Relaxed structures from a DFT study of these cases:
- a 2-atom Mn cluster on Ta(110)
- a single Mn adatom on Ta(110)
- a 3-atom Mn cluster on Ta(110)
- a 4-atom Mn cluster on Ta(110)
- a 5-atom Mn cluster on Ta(110)
- a 6-atom Mn cluster on Ta(110)

They can include metastable forms and reference structures, such as a clean host or a free molecule. Learned potentials proposed many of the starting structures, and made any amorphous part.

A slab (Mn6Ta96, net moment 19.8 μB), relaxed in r2SCAN+rVV10 with the first 48 atoms held:
102
Lattice="11.4114 -8.0691 0 7.6076 10.7588 0 0 0 25.5" pbc="T T F"
Ta 7.608 -5.379 2
Ta 10.46 -5.379 2
Ta 3.804 -2.69 2
Ta 6.657 -2.69 2
Ta 9.51 -2.69 2
Ta 12.362 -2.69 2
Ta 0 0 2
Ta 2.853 0 2
Ta 5.706 0 2
Ta 8.559 0 2
Ta 11.411 0 2
Ta 14.264 0 2
Ta 1.902 2.69 2
Ta 4.755 2.69 2
Ta 7.608 2.69 2
Ta 10.46 2.69 2
Ta 13.313 2.69 2
Ta 16.166 2.69 2
Ta 3.804 5.379 2
Ta 6.657 5.379 2
Ta 9.51 5.379 2
Ta 12.362 5.379 2
Ta 5.706 8.069 2
Ta 8.559 8.069 2
Ta 9.51 -6.724 4.329
Ta 5.706 -4.035 4.329
Ta 8.559 -4.035 4.329
Ta 11.411 -4.035 4.329
Ta 1.902 -1.345 4.329
Ta 4.755 -1.345 4.329
Ta 7.608 -1.345 4.329
Ta 10.46 -1.345 4.329
Ta 13.313 -1.345 4.329
Ta 0.951 1.345 4.329
Ta 3.804 1.345 4.329
Ta 6.657 1.345 4.329
Ta 9.51 1.345 4.329
Ta 12.362 1.345 4.329
Ta 15.215 1.345 4.329
Ta 2.853 4.035 4.329
Ta 5.706 4.035 4.329
Ta 8.559 4.035 4.329
Ta 11.411 4.035 4.329
Ta 14.264 4.035 4.329
Ta 4.755 6.724 4.329
Ta 7.608 6.724 4.329
Ta 10.46 6.724 4.329
Ta 6.657 9.414 4.329
Ta 7.63 -5.38 6.627
Ta 10.469 -5.391 6.632
Ta 3.796 -2.668 6.627
Ta 6.674 -2.665 6.606
Ta 9.514 -2.713 6.609
Ta 12.375 -2.692 6.646
Ta 2.839 0.005 6.632
Ta 5.682 -0.004 6.608
Ta 8.549 -0.013 6.631
Ta 11.408 -0.014 6.641
Ta 1.903 2.692 6.636
Ta 4.748 2.701 6.646
Ta 7.595 2.682 6.64
Ta 12.374 5.396 6.624
Ta 7.602 10.751 6.644
Ta 14.266 -0.001 6.668
Ta 10.452 2.677 6.656
Ta 13.326 2.698 6.654
Ta 16.169 2.682 6.654
Ta 3.809 5.387 6.672
Ta 6.655 5.381 6.668
Ta 9.513 5.394 6.655
Ta 5.702 8.064 6.679
Ta 8.55 8.069 6.655
Ta 5.789 -3.917 8.838
Ta 9.548 -6.743 8.904
Ta 8.61 -4.054 8.904
Ta 11.434 -4.08 8.897
Ta 10.453 -1.473 8.854
Ta 1.871 -1.315 8.904
Ta 4.719 -1.303 8.904
Ta 7.604 -1.35 8.923
Ta 13.3 -1.346 8.941
Ta 6.539 1.295 8.854
Ta 12.35 1.329 8.928
Ta 0.955 1.351 8.882
Ta 3.753 1.351 8.897
Ta 15.204 1.368 8.933
Ta 2.852 4.034 8.903
Ta 5.71 4.021 8.941
Ta 8.547 4.017 8.927
Ta 11.457 4.099 8.92
Ta 14.337 4.133 8.932
Ta 4.752 6.72 8.935
Ta 7.633 6.721 8.933
Ta 10.529 6.825 8.932
Ta 6.654 9.411 8.914
Ta 9.401 1.19 9.014
Mn 11.288 0.006 10.928
Mn 7.654 2.575 10.928
Mn 13.347 2.644 10.938
Mn 10.492 2.733 10.93
Mn 9.457 5.393 10.938
Mn 12.426 5.469 10.909

A slab (Mn6Ta96, net moment 4.7 μB), relaxed in r2SCAN+rVV10 with the first 48 atoms held:
102
Lattice="11.4114 -8.0691 0 7.6076 10.7588 0 0 0 25.5" pbc="T T F"
Ta 7.608 -5.379 2
Ta 10.46 -5.379 2
Ta 3.804 -2.69 2
Ta 6.657 -2.69 2
Ta 9.51 -2.69 2
Ta 12.362 -2.69 2
Ta 0 0 2
Ta 2.853 0 2
Ta 5.706 0 2
Ta 8.559 0 2
Ta 11.411 0 2
Ta 14.264 0 2
Ta 1.902 2.69 2
Ta 4.755 2.69 2
Ta 7.608 2.69 2
Ta 10.46 2.69 2
Ta 13.313 2.69 2
Ta 16.166 2.69 2
Ta 3.804 5.379 2
Ta 6.657 5.379 2
Ta 9.51 5.379 2
Ta 12.362 5.379 2
Ta 5.706 8.069 2
Ta 8.559 8.069 2
Ta 9.51 -6.724 4.329
Ta 5.706 -4.035 4.329
Ta 8.559 -4.035 4.329
Ta 11.411 -4.035 4.329
Ta 1.902 -1.345 4.329
Ta 4.755 -1.345 4.329
Ta 7.608 -1.345 4.329
Ta 10.46 -1.345 4.329
Ta 13.313 -1.345 4.329
Ta 0.951 1.345 4.329
Ta 3.804 1.345 4.329
Ta 6.657 1.345 4.329
Ta 9.51 1.345 4.329
Ta 12.362 1.345 4.329
Ta 15.215 1.345 4.329
Ta 2.853 4.035 4.329
Ta 5.706 4.035 4.329
Ta 8.559 4.035 4.329
Ta 11.411 4.035 4.329
Ta 14.264 4.035 4.329
Ta 4.755 6.724 4.329
Ta 7.608 6.724 4.329
Ta 10.46 6.724 4.329
Ta 6.657 9.414 4.329
Ta 7.601 -5.363 6.637
Ta 10.471 -5.364 6.625
Ta 6.65 -2.686 6.637
Ta 9.496 -2.694 6.623
Ta 12.357 -2.697 6.643
Ta 0.017 0 6.637
Ta 2.859 -0.005 6.637
Ta 5.707 0.002 6.639
Ta 8.55 0.008 6.647
Ta 11.394 -0.007 6.637
Ta 14.255 -0.013 6.643
Ta 1.903 2.676 6.623
Ta 4.765 2.684 6.647
Ta 13.31 2.713 6.637
Ta 16.177 2.705 6.628
Ta 3.803 5.361 6.637
Ta 5.729 8.074 6.637
Ta 11.409 8.065 6.642
Ta 7.61 2.692 6.669
Ta 10.45 2.695 6.667
Ta 6.666 5.371 6.667
Ta 9.508 5.377 6.676
Ta 12.352 5.386 6.655
Ta 8.568 8.062 6.655
Ta 9.557 -6.657 8.873
Ta 5.683 -3.999 8.906
Ta 8.544 -4.013 8.906
Ta 11.409 -4.038 8.923
Ta 1.943 -1.355 8.906
Ta 10.382 -1.383 8.871
Ta 4.759 -1.339 8.88
Ta 7.578 -1.346 8.899
Ta 0.976 1.339 8.906
Ta 3.813 1.316 8.899
Ta 6.654 1.341 8.908
Ta 9.496 1.331 8.938
Ta 12.339 1.36 8.878
Ta 15.239 1.378 8.891
Ta 2.843 3.948 8.871
Ta 5.697 4.017 8.938
Ta 8.551 4.024 8.933
Ta 11.408 4.052 8.933
Ta 14.288 4.113 8.915
Ta 4.776 6.707 8.878
Ta 7.625 6.727 8.933
Ta 10.466 6.732 8.917
Ta 6.723 9.463 8.915
Ta 13.255 -1.427 8.972
Mn 15.135 -2.542 10.936
Mn 11.577 -0.026 10.936
Mn 14.354 0.127 11.017
Mn 13.252 2.631 10.972
Mn 16.123 2.629 10.951
Mn 5.67 7.992 10.972

A slab (Mn6Ta96, net moment 12.1 μB), relaxed in r2SCAN+rVV10 with the first 48 atoms held:
102
Lattice="11.4114 -8.0691 0 7.6076 10.7588 0 0 0 25.5" pbc="T T F"
Ta 7.608 -5.379 2
Ta 10.46 -5.379 2
Ta 3.804 -2.69 2
Ta 6.657 -2.69 2
Ta 9.51 -2.69 2
Ta 12.362 -2.69 2
Ta 0 0 2
Ta 2.853 0 2
Ta 5.706 0 2
Ta 8.559 0 2
Ta 11.411 0 2
Ta 14.264 0 2
Ta 1.902 2.69 2
Ta 4.755 2.69 2
Ta 7.608 2.69 2
Ta 10.46 2.69 2
Ta 13.313 2.69 2
Ta 16.166 2.69 2
Ta 3.804 5.379 2
Ta 6.657 5.379 2
Ta 9.51 5.379 2
Ta 12.362 5.379 2
Ta 5.706 8.069 2
Ta 8.559 8.069 2
Ta 9.51 -6.724 4.329
Ta 5.706 -4.035 4.329
Ta 8.559 -4.035 4.329
Ta 11.411 -4.035 4.329
Ta 1.902 -1.345 4.329
Ta 4.755 -1.345 4.329
Ta 7.608 -1.345 4.329
Ta 10.46 -1.345 4.329
Ta 13.313 -1.345 4.329
Ta 0.951 1.345 4.329
Ta 3.804 1.345 4.329
Ta 6.657 1.345 4.329
Ta 9.51 1.345 4.329
Ta 12.362 1.345 4.329
Ta 15.215 1.345 4.329
Ta 2.853 4.035 4.329
Ta 5.706 4.035 4.329
Ta 8.559 4.035 4.329
Ta 11.411 4.035 4.329
Ta 14.264 4.035 4.329
Ta 4.755 6.724 4.329
Ta 7.608 6.724 4.329
Ta 10.46 6.724 4.329
Ta 6.657 9.414 4.329
Ta 13.305 -5.377 6.635
Ta 12.358 -2.673 6.642
Ta 15.224 -2.668 6.618
Ta 2.85 -0.015 6.646
Ta 11.404 -0.001 6.642
Ta 14.249 0.008 6.631
Ta 17.101 -0.02 6.604
Ta 4.773 2.687 6.632
Ta 7.624 2.679 6.643
Ta 10.464 2.686 6.635
Ta 13.305 2.696 6.638
Ta 16.142 2.691 6.631
Ta 19.013 2.691 6.625
Ta 6.684 5.378 6.615
Ta 9.523 5.378 6.638
Ta 8.572 8.061 6.638
Ta 7.606 -5.371 6.668
Ta 10.455 -5.378 6.662
Ta 3.811 -2.683 6.662
Ta 6.659 -2.688 6.675
Ta 9.506 -2.696 6.674
Ta 5.709 -0.01 6.667
Ta 8.555 -0.008 6.664
Ta 12.365 5.387 6.65
Ta 6.58 9.306 8.797
Ta 5.7 -4.022 8.907
Ta 11.465 -3.963 8.936
Ta 7.609 -1.351 8.921
Ta 10.433 -1.322 8.911
Ta 13.286 -1.304 8.903
Ta 16.158 -1.33 8.896
Ta 3.806 1.341 8.889
Ta 9.536 1.343 8.892
Ta 12.368 1.348 8.879
Ta 6.658 1.359 8.928
Ta 15.168 1.353 8.897
Ta 8.59 4.028 8.902
Ta 11.4 4.024 8.879
Ta 17.045 3.955 8.924
Ta 2.971 4.139 8.856
Ta 5.812 4.064 8.864
Ta 14.222 4.053 8.909
Ta 7.652 6.688 8.894
Ta 10.482 6.708 8.9
Ta 9.47 9.37 8.937
Ta 12.314 -6.732 8.969
Ta 8.593 -4.074 8.954
Ta 4.722 -1.319 8.957
Mn 13.312 -5.114 10.892
Mn 18.843 2.533 10.918
Mn 10.517 -5.445 10.979
Mn 2.701 0.235 11.017
Mn 4.706 2.668 10.951
Mn 12.366 -6.618 12.694

A slab (Mn6Ta96, net moment 6.4 μB), relaxed in r2SCAN+rVV10 with the first 48 atoms held:
102
Lattice="11.4114 -8.0691 0 7.6076 10.7588 0 0 0 25.5" pbc="T T F"
Ta 7.608 -5.379 2
Ta 10.46 -5.379 2
Ta 3.804 -2.69 2
Ta 6.657 -2.69 2
Ta 9.51 -2.69 2
Ta 12.362 -2.69 2
Ta 0 0 2
Ta 2.853 0 2
Ta 5.706 0 2
Ta 8.559 0 2
Ta 11.411 0 2
Ta 14.264 0 2
Ta 1.902 2.69 2
Ta 4.755 2.69 2
Ta 7.608 2.69 2
Ta 10.46 2.69 2
Ta 13.313 2.69 2
Ta 16.166 2.69 2
Ta 3.804 5.379 2
Ta 6.657 5.379 2
Ta 9.51 5.379 2
Ta 12.362 5.379 2
Ta 5.706 8.069 2
Ta 8.559 8.069 2
Ta 9.51 -6.724 4.329
Ta 5.706 -4.035 4.329
Ta 8.559 -4.035 4.329
Ta 11.411 -4.035 4.329
Ta 1.902 -1.345 4.329
Ta 4.755 -1.345 4.329
Ta 7.608 -1.345 4.329
Ta 10.46 -1.345 4.329
Ta 13.313 -1.345 4.329
Ta 0.951 1.345 4.329
Ta 3.804 1.345 4.329
Ta 6.657 1.345 4.329
Ta 9.51 1.345 4.329
Ta 12.362 1.345 4.329
Ta 15.215 1.345 4.329
Ta 2.853 4.035 4.329
Ta 5.706 4.035 4.329
Ta 8.559 4.035 4.329
Ta 11.411 4.035 4.329
Ta 14.264 4.035 4.329
Ta 4.755 6.724 4.329
Ta 7.608 6.724 4.329
Ta 10.46 6.724 4.329
Ta 6.657 9.414 4.329
Ta 11.409 -8.068 6.628
Ta 7.626 -5.389 6.624
Ta 10.47 -5.379 6.643
Ta 3.791 -2.677 6.624
Ta 6.642 -2.707 6.603
Ta 9.522 -2.699 6.64
Ta 2.835 -0.007 6.614
Ta 5.694 0.002 6.643
Ta 8.562 0.008 6.642
Ta 10.456 2.683 6.632
Ta 13.334 2.681 6.637
Ta 16.174 2.678 6.634
Ta 9.504 5.398 6.626
Ta 12.38 5.401 6.594
Ta 8.547 8.073 6.636
Ta 13.314 -5.364 6.661
Ta 12.371 -2.681 6.681
Ta 15.211 -2.692 6.684
Ta 11.415 -0.003 6.663
Ta 14.262 -0.013 6.672
Ta 4.76 2.698 6.661
Ta 7.605 2.681 6.676
Ta 6.654 5.381 6.661
Ta 5.7 8.058 6.652
Ta 7.54 -1.459 8.795
Ta 11.506 4.144 8.779
Ta 12.317 -6.721 8.895
Ta 8.585 -4.09 8.885
Ta 5.7 -4.03 8.874
Ta 11.429 -4.042 8.922
Ta 4.717 -1.351 8.915
Ta 10.409 -1.4 8.932
Ta 1.902 -1.345 8.888
Ta 16.148 -1.34 8.928
Ta 3.718 1.299 8.854
Ta 15.251 1.325 8.901
Ta 12.409 1.416 8.927
Ta 14.324 4.027 8.892
Ta 17.117 4.028 8.884
Ta 5.768 4.057 8.945
Ta 8.65 4.112 8.929
Ta 7.587 6.754 8.91
Ta 10.438 6.769 8.889
Ta 6.672 9.423 8.872
Ta 13.258 -1.306 8.973
Ta 6.585 1.258 8.995
Ta 9.526 1.347 9.001
Ta 2.888 4.012 8.959
Mn 8.346 -0.152 10.905
Mn 4.816 2.541 10.933
Mn 10.574 2.955 10.886
Mn 11.234 0.134 10.995
Mn 7.721 2.663 10.994
Mn 9.448 1.426 12.654

A slab (Mn6Ta96, net moment 18.6 μB), relaxed in RPBE with the first 48 atoms held:
102
Lattice="11.5673 -8.1793 0 7.7115 10.9058 0 0 0 25.8483" pbc="T T F"
Ta 7.712 -5.453 2.027
Ta 10.603 -5.452 2.027
Ta 3.856 -2.727 2.027
Ta 6.748 -2.727 2.027
Ta 9.64 -2.727 2.027
Ta 12.531 -2.727 2.027
Ta 0 0 2.027
Ta 2.892 0 2.027
Ta 5.784 0 2.027
Ta 8.676 0 2.027
Ta 11.567 0 2.027
Ta 14.459 0 2.027
Ta 1.928 2.727 2.027
Ta 4.82 2.727 2.027
Ta 7.712 2.727 2.027
Ta 10.603 2.727 2.027
Ta 13.495 2.727 2.027
Ta 16.387 2.727 2.027
Ta 3.856 5.452 2.027
Ta 6.748 5.452 2.027
Ta 9.64 5.452 2.027
Ta 12.531 5.452 2.027
Ta 5.784 8.179 2.027
Ta 8.676 8.179 2.027
Ta 9.64 -6.816 4.388
Ta 5.784 -4.09 4.388
Ta 8.676 -4.09 4.388
Ta 11.567 -4.09 4.388
Ta 1.928 -1.363 4.388
Ta 4.82 -1.363 4.388
Ta 7.712 -1.363 4.388
Ta 10.603 -1.363 4.388
Ta 13.495 -1.363 4.388
Ta 0.964 1.363 4.388
Ta 3.856 1.363 4.388
Ta 6.748 1.363 4.388
Ta 9.64 1.363 4.388
Ta 12.531 1.363 4.388
Ta 15.423 1.363 4.388
Ta 2.892 4.09 4.388
Ta 5.784 4.09 4.388
Ta 8.676 4.09 4.388
Ta 11.567 4.09 4.388
Ta 14.459 4.09 4.388
Ta 4.82 6.816 4.388
Ta 7.712 6.816 4.388
Ta 10.603 6.816 4.388
Ta 6.748 9.542 4.388
Ta 7.731 -5.451 6.718
Ta 10.61 -5.463 6.726
Ta 3.851 -2.707 6.718
Ta 6.762 -2.706 6.704
Ta 9.641 -2.747 6.705
Ta 12.544 -2.726 6.741
Ta 2.881 0.003 6.726
Ta 5.764 -0.006 6.705
Ta 8.664 -0.016 6.722
Ta 11.561 -0.017 6.721
Ta 1.931 2.73 6.728
Ta 4.816 2.739 6.741
Ta 7.698 2.715 6.721
Ta 10.593 2.711 6.729
Ta 13.506 2.737 6.732
Ta 9.646 5.467 6.732
Ta 12.545 5.473 6.703
Ta 7.706 10.897 6.736
Ta 14.461 -0.001 6.764
Ta 16.387 2.719 6.752
Ta 3.861 5.461 6.765
Ta 6.747 5.454 6.764
Ta 5.78 8.174 6.772
Ta 8.668 8.177 6.752
Ta 9.677 -6.833 9.011
Ta 8.721 -4.109 9.009
Ta 11.588 -4.131 9.002
Ta 5.851 -3.994 8.98
Ta 10.597 -1.471 8.986
Ta 7.708 -1.369 9.025
Ta 1.9 -1.333 9.011
Ta 4.787 -1.327 9.009
Ta 6.648 1.32 8.985
Ta 12.518 1.346 9.028
Ta 0.969 1.37 8.989
Ta 3.81 1.369 9.003
Ta 2.893 4.092 9.012
Ta 8.664 4.072 9.028
Ta 11.599 4.134 9.016
Ta 4.818 6.815 9.039
Ta 6.743 9.536 9.019
Ta 13.482 -1.364 9.058
Ta 9.545 1.23 9.131
Ta 15.41 1.387 9.06
Ta 5.787 4.077 9.058
Ta 14.517 4.179 9.055
Ta 7.738 6.813 9.06
Ta 10.669 6.9 9.055
Mn 11.426 0.067 10.997
Mn 7.817 2.616 10.995
Mn 13.494 2.689 11.017
Mn 10.649 2.799 11.03
Mn 9.601 5.442 11.017
Mn 12.542 5.476 10.967

A slab (Mn6Ta96, net moment 3.5 μB), relaxed in PBEsol with the first 48 atoms held:
102
Lattice="11.3674 -8.038 0 7.5783 10.7173 0 0 0 25.4016" pbc="T T F"
Ta 7.579 -5.358 1.992
Ta 10.42 -5.358 1.992
Ta 3.789 -2.68 1.992
Ta 6.631 -2.68 1.992
Ta 9.473 -2.68 1.992
Ta 12.314 -2.68 1.992
Ta 0 0 1.992
Ta 2.842 0 1.992
Ta 5.684 0 1.992
Ta 8.526 0 1.992
Ta 11.367 0 1.992
Ta 14.209 0 1.992
Ta 1.895 2.68 1.992
Ta 4.737 2.68 1.992
Ta 7.579 2.68 1.992
Ta 10.42 2.68 1.992
Ta 13.262 2.68 1.992
Ta 16.104 2.68 1.992
Ta 3.789 5.358 1.992
Ta 6.631 5.358 1.992
Ta 9.473 5.358 1.992
Ta 12.314 5.358 1.992
Ta 5.684 8.038 1.992
Ta 8.526 8.038 1.992
Ta 9.473 -6.698 4.312
Ta 5.684 -4.019 4.312
Ta 8.526 -4.019 4.312
Ta 11.367 -4.019 4.312
Ta 1.895 -1.34 4.312
Ta 4.737 -1.34 4.312
Ta 7.579 -1.34 4.312
Ta 10.42 -1.34 4.312
Ta 13.262 -1.34 4.312
Ta 0.947 1.34 4.312
Ta 3.789 1.34 4.312
Ta 6.631 1.34 4.312
Ta 9.473 1.34 4.312
Ta 12.314 1.34 4.312
Ta 15.156 1.34 4.312
Ta 2.842 4.019 4.312
Ta 5.684 4.019 4.312
Ta 8.526 4.019 4.312
Ta 11.367 4.019 4.312
Ta 14.209 4.019 4.312
Ta 4.737 6.698 4.312
Ta 7.579 6.698 4.312
Ta 10.42 6.698 4.312
Ta 6.631 9.378 4.312
Ta 10.407 2.661 6.541
Ta 7.588 -5.363 6.623
Ta 10.418 -5.357 6.613
Ta 13.262 -5.355 6.611
Ta 3.785 -2.671 6.624
Ta 6.637 -2.673 6.61
Ta 9.47 -2.682 6.616
Ta 12.324 -2.678 6.621
Ta 15.155 -2.676 6.643
Ta 2.843 -0.002 6.616
Ta 5.677 -0.007 6.611
Ta 8.514 -0.018 6.62
Ta 11.365 -0.025 6.606
Ta 14.223 -0.007 6.645
Ta 4.729 2.69 6.621
Ta 7.548 2.665 6.598
Ta 13.294 2.686 6.591
Ta 16.114 2.671 6.635
Ta 6.614 5.369 6.642
Ta 9.469 5.396 6.589
Ta 12.332 5.38 6.579
Ta 5.687 8.037 6.649
Ta 8.519 8.044 6.637
Ta 7.578 10.715 6.619
Ta 11.37 -4.032 8.849
Ta 12.36 1.339 8.825
Ta 0.955 1.35 8.837
Ta 11.342 4.013 8.754
Ta 8.481 4.051 8.805
Ta 9.506 -6.704 8.858
Ta 5.725 -3.993 8.868
Ta 8.55 -4.027 8.871
Ta 14.199 -4.023 8.865
Ta 10.429 -1.377 8.882
Ta 13.262 -1.354 8.902
Ta 1.879 -1.314 8.865
Ta 4.719 -1.326 8.866
Ta 7.584 -1.349 8.881
Ta 16.096 -1.344 8.885
Ta 3.767 1.345 8.852
Ta 6.574 1.33 8.869
Ta 9.447 1.315 8.926
Ta 15.196 1.336 8.903
Ta 5.657 4.019 8.904
Ta 14.229 4.033 8.914
Ta 7.569 6.722 8.908
Ta 10.44 6.73 8.94
Ta 6.641 9.388 8.877
Mn 10.535 2.814 10.643
Mn 12.192 5.206 10.739
Mn 11.192 0.429 10.817
Mn 7.989 2.634 10.783
Mn 12.866 2.756 10.833
Mn 9.537 5.036 10.796

A slab (Mn6Ta96, net moment 11.1 μB), relaxed in RPBE with the first 48 atoms held:
102
Lattice="11.5673 -8.1793 0 7.7115 10.9058 0 0 0 25.8483" pbc="T T F"
Ta 7.712 -5.453 2.027
Ta 10.603 -5.452 2.027
Ta 3.856 -2.727 2.027
Ta 6.748 -2.727 2.027
Ta 9.64 -2.727 2.027
Ta 12.531 -2.727 2.027
Ta 0 0 2.027
Ta 2.892 0 2.027
Ta 5.784 0 2.027
Ta 8.676 0 2.027
Ta 11.567 0 2.027
Ta 14.459 0 2.027
Ta 1.928 2.727 2.027
Ta 4.82 2.727 2.027
Ta 7.712 2.727 2.027
Ta 10.603 2.727 2.027
Ta 13.495 2.727 2.027
Ta 16.387 2.727 2.027
Ta 3.856 5.452 2.027
Ta 6.748 5.452 2.027
Ta 9.64 5.452 2.027
Ta 12.531 5.452 2.027
Ta 5.784 8.179 2.027
Ta 8.676 8.179 2.027
Ta 9.64 -6.816 4.388
Ta 5.784 -4.09 4.388
Ta 8.676 -4.09 4.388
Ta 11.567 -4.09 4.388
Ta 1.928 -1.363 4.388
Ta 4.82 -1.363 4.388
Ta 7.712 -1.363 4.388
Ta 10.603 -1.363 4.388
Ta 13.495 -1.363 4.388
Ta 0.964 1.363 4.388
Ta 3.856 1.363 4.388
Ta 6.748 1.363 4.388
Ta 9.64 1.363 4.388
Ta 12.531 1.363 4.388
Ta 15.423 1.363 4.388
Ta 2.892 4.09 4.388
Ta 5.784 4.09 4.388
Ta 8.676 4.09 4.388
Ta 11.567 4.09 4.388
Ta 14.459 4.09 4.388
Ta 4.82 6.816 4.388
Ta 7.712 6.816 4.388
Ta 10.603 6.816 4.388
Ta 6.748 9.542 4.388
Ta 10.602 -5.453 6.749
Ta 13.491 -5.448 6.717
Ta 12.531 -2.709 6.739
Ta 15.434 -2.7 6.707
Ta 2.885 -0.016 6.734
Ta 11.559 -0.002 6.734
Ta 14.443 0.008 6.723
Ta 17.332 -0.023 6.696
Ta 4.838 2.73 6.713
Ta 7.722 2.714 6.738
Ta 10.605 2.722 6.726
Ta 13.488 2.733 6.729
Ta 16.363 2.725 6.722
Ta 19.27 2.728 6.705
Ta 6.774 5.453 6.704
Ta 9.653 5.452 6.731
Ta 12.536 5.462 6.743
Ta 8.687 8.171 6.734
Ta 7.714 -5.447 6.763
Ta 3.862 -2.719 6.757
Ta 6.751 -2.725 6.766
Ta 9.639 -2.735 6.768
Ta 5.784 -0.008 6.761
Ta 8.669 -0.009 6.756
Ta 6.676 9.437 8.916
Ta 5.785 -4.072 9.017
Ta 7.704 -1.369 9.027
Ta 10.57 -1.336 9.02
Ta 13.465 -1.316 9.017
Ta 16.369 -1.349 9.006
Ta 3.859 1.359 8.999
Ta 6.742 1.379 9.049
Ta 9.655 1.363 8.999
Ta 12.532 1.37 8.989
Ta 15.369 1.373 9.008
Ta 5.888 4.119 8.979
Ta 8.712 4.08 9.01
Ta 11.556 4.078 8.987
Ta 14.415 4.108 9.018
Ta 3.003 4.194 8.998
Ta 7.761 6.774 9.003
Ta 10.627 6.8 9.008
Ta 12.488 -6.811 9.07
Ta 8.71 -4.128 9.077
Ta 11.611 -4.015 9.068
Ta 4.785 -1.342 9.071
Ta 17.283 4.011 9.051
Ta 9.597 9.501 9.068
Mn 19.105 2.605 10.949
Mn 10.671 -5.54 11.047
Mn 13.428 -5.186 10.98
Mn 4.642 2.813 10.98
Mn 2.675 0.298 11.084
Mn 12.448 -6.73 12.642

A slab (Mn6Ta96, net moment 9.4 μB), relaxed in PBEsol with the first 48 atoms held:
102
Lattice="11.3674 -8.038 0 7.5783 10.7173 0 0 0 25.4016" pbc="T T F"
Ta 7.579 -5.358 1.992
Ta 10.42 -5.358 1.992
Ta 3.789 -2.68 1.992
Ta 6.631 -2.68 1.992
Ta 9.473 -2.68 1.992
Ta 12.314 -2.68 1.992
Ta 0 0 1.992
Ta 2.842 0 1.992
Ta 5.684 0 1.992
Ta 8.526 0 1.992
Ta 11.367 0 1.992
Ta 14.209 0 1.992
Ta 1.895 2.68 1.992
Ta 4.737 2.68 1.992
Ta 7.579 2.68 1.992
Ta 10.42 2.68 1.992
Ta 13.262 2.68 1.992
Ta 16.104 2.68 1.992
Ta 3.789 5.358 1.992
Ta 6.631 5.358 1.992
Ta 9.473 5.358 1.992
Ta 12.314 5.358 1.992
Ta 5.684 8.038 1.992
Ta 8.526 8.038 1.992
Ta 9.473 -6.698 4.312
Ta 5.684 -4.019 4.312
Ta 8.526 -4.019 4.312
Ta 11.367 -4.019 4.312
Ta 1.895 -1.34 4.312
Ta 4.737 -1.34 4.312
Ta 7.579 -1.34 4.312
Ta 10.42 -1.34 4.312
Ta 13.262 -1.34 4.312
Ta 0.947 1.34 4.312
Ta 3.789 1.34 4.312
Ta 6.631 1.34 4.312
Ta 9.473 1.34 4.312
Ta 12.314 1.34 4.312
Ta 15.156 1.34 4.312
Ta 2.842 4.019 4.312
Ta 5.684 4.019 4.312
Ta 8.526 4.019 4.312
Ta 11.367 4.019 4.312
Ta 14.209 4.019 4.312
Ta 4.737 6.698 4.312
Ta 7.579 6.698 4.312
Ta 10.42 6.698 4.312
Ta 6.631 9.378 4.312
Ta 11.363 -8.032 6.578
Ta 7.58 -5.352 6.648
Ta 10.411 -5.356 6.619
Ta 13.252 -5.353 6.581
Ta 3.795 -2.673 6.642
Ta 12.311 -2.661 6.63
Ta 15.167 -2.649 6.59
Ta 2.837 -0.02 6.607
Ta 5.689 -0.01 6.64
Ta 8.517 -0.007 6.638
Ta 11.357 -0.002 6.615
Ta 14.195 0.009 6.607
Ta 4.757 2.685 6.584
Ta 7.589 2.665 6.619
Ta 10.421 2.677 6.605
Ta 13.255 2.687 6.611
Ta 16.082 2.681 6.611
Ta 6.654 5.359 6.596
Ta 9.483 5.357 6.615
Ta 12.319 5.367 6.624
Ta 5.664 8.012 6.581
Ta 8.539 8.028 6.622
Ta 6.633 -2.68 6.654
Ta 9.47 -2.686 6.652
Ta 3.804 1.34 8.816
Ta 9.485 1.344 8.85
Ta 12.314 1.346 8.838
Ta 5.768 4.035 8.84
Ta 11.354 4.011 8.836
Ta 2.919 4.109 8.831
Ta 6.571 9.29 8.755
Ta 12.288 -6.68 8.892
Ta 5.685 -4.012 8.873
Ta 8.547 -4.046 8.939
Ta 11.378 -3.953 8.914
Ta 4.722 -1.332 8.924
Ta 7.574 -1.348 8.883
Ta 10.383 -1.306 8.873
Ta 13.226 -1.284 8.872
Ta 16.08 -1.327 8.856
Ta 6.634 1.344 8.902
Ta 15.101 1.353 8.863
Ta 8.558 4.004 8.862
Ta 14.164 4.037 8.868
Ta 16.995 3.96 8.904
Ta 7.628 6.656 8.864
Ta 10.446 6.677 8.862
Ta 9.445 9.338 8.932
Mn 13.244 -5.101 10.727
Mn 18.822 2.519 10.663
Mn 4.468 2.772 10.707
Mn 10.562 -5.496 10.775
Mn 2.669 0.318 10.806
Mn 12.26 -6.652 11.982
